Simulation summary

TaNb$_6$Ru$_7$ [P$\bar{1}$]; rev-vdW-DF2; electronic DOS in a window of about ±0.4 eV centered on the Fermi energy: 0.573 states/eV per atom
Nb$_2$Ru$_7$Al$_5$ [P2/m], neutral Nb-on-Al antisite ($\mathrm{Nb_{Al}}$) (next to 6 Al and 8 Ru), 28-atom cell; LDA (remark: doubtful: the average over energy may be far from the value at the Fermi level itself, and can even change the other way); electronic DOS in a window of about ±0.4 eV centered on the Fermi energy: 0.449 states/eV per atom